DFT results

crystal	case	functional	remark	result
precursor complex in the gas-phase ligand metathesis of WO(CH₃)₃Cl with Al(CH₃)₃ giving WO(CH₃)₄ and Al(CH₃)₂Cl	singlet	PBE0-D3(BJ)//ωB97X-D3(BJ)	not checked against measurements	enthalpy relative to the separated reactants at 298 K -59.3 kJ mol⁻¹
(101) surface of α-cristobalite SiO₂ with 4.9 Q³ silanols/nm²	band of the Si-O stretch of OH bonded to Si (mixed with the motion of the slab's own bonds; the higher in wavenumber of 2 such; 2 modes per cell) at the reacting site after the step O-H* + SiMe2(NMe2)2 → O-SiMe(NMe2)2* + CH4, 1.6 nm² cell	r2SCAN+rVV10	such values missed their lab check in r2SCAN+rVV10; the product may have lower forms	intensity-weighted mean harmonic frequency 964 1/cm; harmonic frequency ω of the deuterated analog (D for H) 945 1/cm